At the hybrid DFT (HSE06) level, a La substitutional on Hf adjacent to an Y substitutional on Hf in monoclinic HfO$_{2}$ shows a binding energy (positive if they attract) (La_Hf(-1) + Y_Hf(-1) → La_Hf–Y_Hf(-2)) of -0.15 eV.